Computed values

crystal  system  functional  remark  result
α-alumina  point defect As(Al), charge -3, spin 1/2, about C1 symmetry  PBEsol on HSE06 geometries  this charge is never the stable one  summed spin population Σρ(Al) 0.09 electrons; summed spin population Σρ(As) 0.49 electrons; summed spin population Σρ(O) 0.42 electrons
polar o-Hf0.5Zr0.5O2 co-doped on the cation sublattice with Lu (12.5%) and Nb (12.5%)  stress-free, one quasi-random Hf12Zr12Lu4Nb4O64 cell, uniform polarization reversal with the polar and spacer layers swapping roles  LDA  not checked against measurements  energy difference between the reversed and initial states at fixed dopant positions -4.3 meV per formula unit; half the switched polarization along c 57.0 μC/cm²